First-principles data

compound	case	functional	remark	nuclear quadrupole coupling constant C_Q of ¹⁷O [MHz]
a-InGaZnO4 (low density, 5.24 g/cc)	O atom (bonded to 3 In at 2.03 to 2.09 Å), defect-free, melt-quenched sample 6	r²SCAN with semicore states	such values missed their lab check; a learned potential made the glass	5.69